Crystal; Symmetry; Case; Functional; Frequency of the lowest Γ-point optical mode (negative values denote imaginary frequencies) [cm^-1]
Co3IrGeSi3; R3; at 10 GPa; PBEsol; 153.4
tantala; Cmmm; +1% uniaxial strain along [010]; CHGNet 0.3.0 (machine-learned potential); -38.48
silicon; -; ultrathin sheet; TPSS; -113.5
Bi3AlIn2; P3m1; -; LDA; 23.58
ZnCdF4; Cmmm; at 6 GPa; PBEsol+D3; -99.86
CaLi2RbSe4; I4mm; -; PET-OMat-S (machine-learned potential); 43.94
PtCo3Fe4; Im-3m; -; EAM (force field); 80.89
Ca3SiO; Pm-3m; -; PBEsol; 133.3